DFT results

Within VASP (PBEsol with hybrid band edges), GaSe:Zn (N_Zn = 10^16.55 cm⁻³, T_growth = 900 °C, anion share = 1) is found to have a log10 p (cm^-3) of 14.38 and a chemical-potential supersaturation of -0.559 eV.
Within VASP (PBEsol), CdTe:Ag ([Ag] = 10^20.7 cm⁻³, growth temperature 1000 °C, anion share 1) is found to have a log10 p (cm^-3) of 20.35, a log10 of the solubility limit in cm⁻³ of 20.78 and a chemical-potential supersaturation of -0.0176 eV.
10% CdTe-alloyed ZnTe:As (N_As = 10^18.2 cm⁻³, T_growth = 1000 °C, anion share = 0.7) was studied in VASP (PBEsol with hybrid band edges), where its log10 p (cm^-3) equals 18.03, its acceptor ionization energy equals 0.0519 eV, its log10 of the compensating charge concentration in cm⁻³ equals 15.48 and its chemical-potential supersaturation equals -0.331 eV.
diamond (C), doped with 10^19.5 cm⁻³ B, grown at 1700 °C was studied in VASP (PBEsol with hybrid band edges), where its log10 p (cm^-3) equals 17.32 and its chemical-potential supersaturation equals -0.178 eV.
Within VASP (PBEsol with hybrid band edges), a sample of GaSb with 10^19.65 Zn and 10^17.55 Te dopant atoms per cubic centimeter that was grown at 400 °C (anion share 1, hydrogen pressure 10^−1 bar) before annealing at 400 °C is found to have a log10 p (cm^-3) of 19.65, a log10 of the compensating charge concentration in cm⁻³ of 16.97, a log10 of the solubility limit in cm⁻³ of 20.21 and a chemical-potential supersaturation of -0.179 eV.
GaP doped to 10^17.5 cm⁻³ with beryllium and grown at 1000 °C in 10^−2 bar of hydrogen with the anion chemical potential a fraction 0.7 of the way from the anion-poor to the anion-rich limit was studied in HSE (33% exact exchange) defect energies in mass action, where its log10 p (cm^-3) equals 17.45 and its chemical-potential supersaturation equals -0.729 eV.
Within VASP (PBEsol with hybrid band edges), C-doped GaAs–20% GaP (doping level 10^19.3 cm⁻³) annealed at 550 °C after growth at 1000 °C in 10^−1 bar of hydrogen at anion share 0.57 is found to have a log10 p (cm^-3) of 18.85, a log10 of the compensating charge concentration in cm⁻³ of 18.64 and a chemical-potential supersaturation of 1.44 eV.
Within VASP (PBEsol), SnO, doped with 10^18.5 cm⁻³ Na, grown at 300 °C with anion share 1 and 10^−2 bar of hydrogen, annealed at 250 °C (remark: hydrogen from H2 or its compound with the anion, whichever gives it the lower chemical potential) is found to have a log10 p (cm^-3) of 19.36 and a chemical-potential supersaturation of 0.0749 eV.
Mg-doped CuGaO2 (10^20.7 cm⁻³) grown at 800 °C with an anion share of 1 and a Cu share of 1 was studied in our DFT code (r²SCAN), where its log10 p (cm^-3) equals 19.69, its acceptor ionization energy equals 0.452 eV and its log10 of the compensating charge concentration in cm⁻³ equals 14.37.
Na-doped CuInSe2 (10^15 cm⁻³) grown at 350 °C with an anion share of 1 and a Cu share of 1 was studied in VASP (PBEsol with hybrid band edges), where its log10 p (cm^-3) equals 16.11, its log10 of the compensating charge concentration in cm⁻³ equals 19.41 and its chemical-potential supersaturation equals -0.246 eV.
Within our DFT code (r²SCAN), InAs with 47% GaAs, doped with 10^16.1 cm⁻³ Zn, grown at 500 °C with anion share 0.2 and 10^−1 bar of hydrogen, annealed at 400 °C is found to have a log10 p (cm^-3) of 16.29, an acceptor ionization energy of 0.0188 eV, a log10 of the solubility limit in cm⁻³ of 19.55 and a chemical-potential supersaturation of -0.723 eV.
Within HSE06 defect energies in mass action, 4H-SiC, doped with 10^20.1 cm⁻³ Al, grown at 2050 °C with anion share 1 is found to have a log10 p (cm^-3) of 19.06, a log10 of the compensating charge concentration in cm⁻³ of 17.07 and a chemical-potential supersaturation of -0.0332 eV.
Within VASP (PBEsol with hybrid band edges), 10% WSe2-alloyed WS2:Nb (N_Nb = 10^20.6 cm⁻³, T_growth = 1100 °C, anion share = 0.6) is found to have a log10 p (cm^-3) of 20.60, a log10 of the solubility limit in cm⁻³ of 20.43 and a chemical-potential supersaturation of 0.118 eV.
Within our DFT code (r²SCAN), ZnTe:As (N_As = 10^17.3 cm⁻³, T_growth = 800 °C, anion share = 0.5) is found to have a log10 p (cm^-3) of 18.02 and a chemical-potential supersaturation of -0.959 eV.
Within VASP (PBEsol with hybrid band edges), gallium-doped Si–40% Ge alloy grown at 475 °C with a dopant concentration of 10^20 cm⁻³ is found to have a log10 p (cm^-3) of 20.00, a log10 of the compensating charge concentration in cm⁻³ of 15.53 and a chemical-potential supersaturation of 0.321 eV.
Within VASP (PBEsol with hybrid band edges), BAs:Be (N_Be = 10^18.65 cm⁻³, T_growth = 900 °C, anion share = 0.24) is found to have a log10 p (cm^-3) of 18.65, an acceptor ionization energy of 0.0474 eV, a log10 of the solubility limit in cm⁻³ of 19.22 and a chemical-potential supersaturation of -0.269 eV.
Within VASP (PBEsol with hybrid band edges), ZnTe:Li (N_Li = 10^18.3 cm⁻³, T_growth = 625 °C, anion share = 0.8) is found to have a log10 p (cm^-3) of 17.29, a log10 of the solubility limit in cm⁻³ of 20.19 and a chemical-potential supersaturation of -0.258 eV.
MoS2:Nb (N_Nb = 10^20.55 cm⁻³, T_growth = 1100 °C, anion share = 0.8) was studied in HSE06 defect energies with mass action, where its log10 p (cm^-3) equals 20.55 and its chemical-potential supersaturation equals -0.0650 eV.
beryllium-doped GaAs containing 50 mol% GaP, with a dopant concentration of 10^19.6 cm⁻³, after growth in 10^−1 bar of hydrogen at 720 °C and anion share 0.75 followed by annealing at 550 °C was studied in VASP (PBEsol), where its log10 p (cm^-3) equals 19.60, its acceptor ionization energy equals 0.0297 eV, its log10 of the compensating charge concentration in cm⁻³ equals 14.79 and its chemical-potential supersaturation equals -0.274 eV.
Within VASP (PBEsol with hybrid band edges), WSe2 with 15% MoSe2, doped with 10^20.67 cm⁻³ Nb, grown at 1075 °C with anion share 0.84 is found to have a log10 p (cm^-3) of 20.67, an acceptor ionization energy of 0.141 eV, a log10 of the solubility limit in cm⁻³ of 20.70 and a chemical-potential supersaturation of -0.0177 eV.
GaAs, doped with 10^18.5 cm⁻³ Zn, grown at 850 °C with anion share 0.3 was studied in VASP (PBEsol), where its log10 p (cm^-3) equals 18.50, its log10 of the compensating charge concentration in cm⁻³ equals 12.99, its log10 of the solubility limit in cm⁻³ equals 20.49 and its chemical-potential supersaturation equals -0.846 eV.
Within HSE (33% exact exchange) defect energies in mass action, GaAs:Be (N_Be = 10^19.7 cm⁻³, T_growth = 800 °C, anion share = 0.5) is found to have a log10 p (cm^-3) of 19.70 and a chemical-potential supersaturation of -0.119 eV.
CdTe:Cu (N_Cu = 10^18.5 cm⁻³, T_growth = 700 °C, anion share = 0.9) was studied in HSE (33% exact exchange) defect energies in mass action, where its log10 p (cm^-3) equals 17.95, its log10 of the compensating charge concentration in cm⁻³ equals 16.49 and its chemical-potential supersaturation equals -0.428 eV.
Within HSE06 defect energies with mass action, WSe2 with 20% WS2, doped with 10^20.7 cm⁻³ Nb, grown at 1100 °C with anion share 0.65 is found to have a log10 p (cm^-3) of 20.70 and a chemical-potential supersaturation of -0.171 eV.